monoclinic Au2BaBi2 (P21/m, monoclinic) | DFT-r2SCAN | volume per atom: 29 Å3/atom
tetragonal AgCuSnTe4Zn (I-4, tetragonal) | r2SCAN+rVV10 | mass per unit volume: 6.02 g/cm^3 | formation energy with respect to competing phases: 17 meV atom⁻¹ | cohesive energy per atom: 3.05 eV atom⁻¹